Calculated properties

La2Ni4Al5 (space group Fmmm, #69) / r²SCAN / permittivity at 633 nm (ε1) 3.0 / permittivity at 633 nm (ε2) 19
Rh4ZnB3 (space group Pmmm) / r²SCAN / permittivity at 633 nm (ε1) 1.3 / permittivity at 633 nm (ε2) 15
PdCrO4 (space group I4_1md, #109) / r²SCAN / permittivity at 633 nm (ε1) 6.5 / permittivity at 633 nm (ε2) 7.7
CaAg11Al (space group C2/m, #12) / r²SCAN / permittivity at 633 nm (ε1) -18 / permittivity at 633 nm (ε2) 8.4